When a sheet of Sb2Te3 (Pnma) (2 layers) is calculated with PBE+D3(BJ), the ionization energy is 4.6 eV.

We ran r2SCAN on a (11-20)-oriented surface of dicalcium nitride (Ca2N) (R-3m, rhombohedral) (7.1 Å film) and found that its surface energy per unit area is 0.9 J m-2.